Simulation summary

Co2GeS4 (Fd-3m), at 600 K by r²SCAN → ω at 50% κph accumulation 71 cm^-1, ω at 90% κph accumulation 191 cm^-1
AlNdO3 perovskite (R-3c, No. 167), at 600 K by r²SCAN → ω at 50% κph accumulation 209 cm^-1, ω at 90% κph accumulation 546 cm^-1
Cr4CuMgSe8 (F-43m, No. 216), at 300 K by r²SCAN → ω at 50% κph accumulation 38 cm^-1, ω at 90% κph accumulation 91 cm^-1
scheelite-type BaWO4 (I41/a), at 300 K by r²SCAN → ω at 50% κph accumulation 42 cm^-1, ω at 90% κph accumulation 143 cm^-1
CaN4P2 (Cc, No. 9), at 300 K by r²SCAN → ω at 50% κph accumulation 91 cm^-1, ω at 90% κph accumulation 412 cm^-1
BaLa2O7W (P21/c, No. 14), at 300 K by r²SCAN → ω at 50% κph accumulation 41 cm^-1, ω at 90% κph accumulation 115 cm^-1
ordered Ba0.5Ca0.5S (R-3m, No. 166), at 600 K by r2SCAN+rVV10 → ω at 50% κph accumulation 57 cm^-1, ω at 90% κph accumulation 162 cm^-1
GaInSe2Te2Zn (P1, No. 1), at 600 K by r2SCAN+rVV10 → ω at 50% κph accumulation 31 cm^-1, ω at 90% κph accumulation 57 cm^-1
BiMn(BO3)2 (P-1), at 300 K by r2SCAN+U → ω at 50% κph accumulation 60 cm^-1, ω at 90% κph accumulation 279 cm^-1
AlNO2Zn2 (Cmc21, No. 36), at 300 K by r²SCAN → ω at 50% κph accumulation 67 cm^-1, ω at 90% κph accumulation 123 cm^-1
BiS2Sc (P1, No. 1), at 300 K by r2SCAN+rVV10 → ω at 50% κph accumulation 92 cm^-1, ω at 90% κph accumulation 180 cm^-1
Ca3O6U (R-3, No. 148), at 600 K by r²SCAN → ω at 50% κph accumulation 55 cm^-1, ω at 90% κph accumulation 211 cm^-1